[vdW-DF-cx] InScN₂ (space group C2/m): computed minimum direct energy gap = 1.455 eV
[hybrid DFT (HSE06)] CdI2-type hafnium disulphide, two-dimensional structure, 4L: computed minimum direct energy gap = 2.751 eV